{"compound": "substitutional fluorine impurity (F_O) in amorphous InGaZnO₄", "system": "at an O site originally bonded to Ga at 1.92 Å, Zn at 2.00 Å, Ga at 2.11 Å, In at 2.25 Å, Fermi level at the conduction band minimum, against ½F2 and ½O2", "method": "r2SCAN", "remark": "a learned potential made the glass; not checked against measurements; one site in one model", "E_f (q = +1) [eV]": -1.12}
{"compound": "Hf(CH₃NCH₂) adsorbate on the Hf/N-terminated HfN(100) facet", "method": "r²SCAN+rVV10//rev-vdW-DF2", "remark": "the same calculation in rev-vdW-DF2 missed its lab check; the program warned about an electronic state", "formation energy (reference phases: Hf(s), CH₄(g), NH₃(g), H₂(g)) [eV]": 2.29}
{"compound": "one F atom replacing one O atom in amorphous In-Zn oxide (In:Zn atomic ratio 2:1)", "system": "O site, host d(O–In) = 2.05, 2.10, 2.20, 2.34 Å, EF = E_CBM, μ = ½E(F₂) and ½E(O₂)", "method": "HSE06 (relaxed in HSE06)", "remark": "a learned potential made the glass; not checked against measurements; one site in one model", "E_f (q = +1) [eV]": -2.10}
{"compound": "O_i defect in amorphous In-Ga-Zn oxide, cation ratio In:Ga:Zn = 5:1:6", "system": "at a site where it rests at charge 0 as a peroxide ion, with O bonded to Zn at 2.00 Å, In at 2.18 Å, and O bonded to Zn at 2.05 Å, In at 2.20 Å, In at 2.34 Å, Fermi level at the conduction band minimum, against ½O2", "method": "HISS", "remark": "a learned potential made the glass; not checked against measurements, and a related check on crystals missed; one site in one model; includes a lasting rearrangement of the glass", "E_f (q = -2) [eV]": -1.58}